DFT results

Compound; Space group; System; Functional; Remark; Result
hexagonal lanthana; -; vacancy–Zr complex (V_O–Zr_La), O site (4 × La, 2.37–2.45 Å), q = +3; DFT-r2SCAN; -; average net Bader charge of 3 lanthanum atoms at a distance of 4.7 Å from the defect centre 2.11 e
added La atom in a-TaB2; -; geometry-optimized from the largest cavities, site average; DFT-r2SCAN; a learned potential made the glass; "atoms-in-molecules (AIM) charge on La in its relaxed site 1.28 e; V_B(La), relaxed site 17.5 Å^3; magnetic moment of La at rest 0 μB; distance from La to its nearest neighbor at rest 2.52 Å"
added La atom in a-ZrB2; -; geometry-optimized from the largest cavities, site average; DFT-r2SCAN; a learned potential made the glass; "Q_B(La) at the TS of the lowest-E_a hop 0.97 e; V_B(La) at the TS of the lowest-E_a hop 20.2 Å^3; magnetic moment of La at the easiest hop's saddle 0 μB; distance from La to its nearest atom at the easiest hop's saddle 2.50 Å"
tantalum disilicide; P6_222; La replacing Si; DFT-r2SCAN; -; "La Bader charge 0.72 e; local magnetic moment on La 0 μB; trace of the relaxation volume tensor 20.4 Å^3; closest La-Ta contact 2.77 Å; closest La-Si contact 2.82 Å"
ZrB2; P6/mmm; La on Zr's site; DFT-r2SCAN; -; "La Bader charge 1.20 e; local magnetic moment on La 0 μB; trace of the relaxation volume tensor 11.7 Å^3; closest La-B contact 2.63 Å; closest La-Zr contact 3.18 Å"